When K2Ba2Te3 (P4/nmm) is calculated with r2SCAN+rVV10, the total magnetic moment per atom is 0.00 μB/atom.
When Ga4BaK2Si8Te24 (P222) is calculated with r2SCAN+rVV10, the total magnetic moment per atom is 0.00 μB/atom.
We ran HSEsol on SnBe7Cu16SrSi7Te32 (Cmm2) and found that its total magnetic moment per atom is 0.00 μB/atom.
When Al2Mg2KSbTe4 (C2) is calculated with r2SCAN+rVV10, the total magnetic moment per atom is 0.00 μB/atom.